Calculated properties

| Formula | Space group | System | Functional | Remark | Result |
|---|---|---|---|---|---|
| trigonal NV2 | P-31m, trigonal | vacancy-mediated migration of Cr, on the V sublattice, in a pair with one V vacancy | PBEsol on r2SCAN geometries | not checked against measurements; activation energies built on it missed their lab check | migration barrier within the (001) plane 2.84 eV; upper bound on the barrier to 3D long-range migration, Em 3.01 eV; maximum saddle-point energy of the dopant-moving jumps, with the lowest dopant–vacancy pair as zero 2.84 eV |
| tetragonal AlN2Ti | I4_1/amd, tetragonal | Cr interstitial migration, ordered phase of the alloy | RPBE on r2SCAN geometries | not checked against measurements | migration energy along [001] 0.52 eV; 3D migration barrier 0.66 eV; solution energy at the highest saddle point, relative to bulk Cr 8.33 eV |
| cubic NiSi2 | Fm-3m, cubic | vacancy-mediated migration of Rh, substitutional on the Si site, paired with V_Si | optB86b-vdW on r2SCAN geometries | not checked against measurements; a lower, disordered structure isn't counted; an upper bound; activation energies built on it missed their lab check | 3D migration barrier 1.40 eV; maximum saddle-point energy of the dopant-moving jumps, with the lowest dopant–vacancy pair as zero 0.39 eV |
| hexagonal NTa | P-6m2, hexagonal | vacancy-mediated migration of Y, substitutional on the Ta site, paired with V_Ta | optB86b-vdW on r2SCAN geometries | not checked against measurements; activation energies built on it missed their lab check | migration barrier within the (001) plane 3.79 eV; upper bound on the barrier to 3D long-range migration, Em 3.99 eV; maximum saddle-point energy of the dopant-moving jumps, with the lowest dopant–vacancy pair as zero 1.75 eV |
| diffusion of the pair of substitutional Zn and a vacancy on Al sites along the Σ3 (112)[1-10] symmetric tilt grain boundary in L12 Al3Sc | - | - | RPBE | not checked against measurements | migration barrier along [1-10] 0.96 eV; migration barrier along [11-1] 0.85 eV; excess migration barrier over bulk for the easiest direction -0.08 eV; migration barrier in the easiest direction minus the bulk's, plus the segregation energy -0.31 eV |
| diffusion of the Al self-interstitial along the coincidence interface of RuAl(110) with Si-terminated 3C-SiC(111) | - | 13:20 heterointerface supercell, azimuthal angle 16.1°, misfit strain of 0.8% and -1.3% accommodated in SiC | GGA-PBEsol | the same calculation in r2SCAN missed its lab check; an idealized interface; the defect's lowest form includes an antisite, and might come apart; a path might leave an antisite behind | migration barrier along [001] 2.53 eV; migration barrier along [1-10] 2.53 eV; excess migration barrier over bulk for the easiest direction 2.20 eV; migration barrier in the easiest direction minus the bulk's, plus the segregation energy -1.28 eV |
| hexagonal NbSi2 | P6_222, hexagonal | vacancy-mediated migration of Sc, substitutional on the Nb site, paired with V_Nb | PBEsol on r2SCAN geometries | not checked against measurements; an upper bound; activation energies built on it missed their lab check | migration energy along [001] 5.04 eV; upper bound on the barrier to 3D long-range migration, Em 5.04 eV; maximum saddle-point energy of the dopant-moving jumps, with the lowest dopant–vacancy pair as zero 5.04 eV |
| diffusion of the interstitial H along the coincidence interface of tetragonal MoSi2(110) with TiN(001) | - | matched at 6:12 surface cells, rotated by 1.7°, TiN strained by 2.7% and -3.8% | GGA-PBEsol | the same calculation in r2SCAN missed its lab check; an idealized interface | migration barrier along [-111] 0.98 eV; migration barrier in the plane, perpendicular to [-111] 0.98 eV; excess migration barrier over bulk for the easiest direction 0.56 eV; migration barrier in the easiest direction minus the bulk's, plus the segregation energy -0.39 eV |
| diffusion of the pair of substitutional Ag and a vacancy on Ru sites along the Σ3 (111)[1-10] symmetric tilt grain boundary in CsCl-type RuAl | - | - | r2SCAN meta-GGA | not checked against measurements | migration barrier along [1-10] 3.30 eV; migration barrier along [11-2] 3.30 eV; excess migration barrier over bulk for the easiest direction 1.04 eV; migration barrier in the easiest direction minus the bulk's, plus the segregation energy -0.12 eV |
| cubic AlOs | Pm-3m, cubic | vacancy-mediated migration of Sb, substitutional on the Al site, paired with V_Al | PBEsol on r2SCAN geometries | not checked against measurements; an upper bound; activation energies built on it missed their lab check | 3D migration barrier 4.00 eV; maximum saddle-point energy of the dopant-moving jumps, with the lowest dopant–vacancy pair as zero 3.77 eV |
| cubic AlNi | Pm-3m, cubic | vacancy-mediated migration of In, from substitutional In on the Ni sublattice plus an Ni vacancy, the most stable pair having In on an Al site | r2SCAN meta-GGA | not checked against measurements; an upper bound; activation energies built on it missed their lab check | 3D migration barrier 2.76 eV; maximum saddle-point energy of the dopant-moving jumps, with the lowest dopant–vacancy pair as zero 1.33 eV |
| diffusion of the interstitial C along the coincidence interface of tetragonal MoSi2(110) with Si-terminated 3C-SiC(111) | - | 4:9 heterointerface supercell, azimuthal angle 0.1°, misfit strain of -2% and -2.3% accommodated in SiC | GGA-PBEsol | the same calculation in r2SCAN missed its lab check; an idealized interface | migration barrier along [-111] 2.17 eV; migration barrier in the plane, perpendicular to [-111] 2.56 eV; excess migration barrier over bulk for the easiest direction 1.76 eV; migration barrier in the easiest direction minus the bulk's, plus the segregation energy -2.28 eV |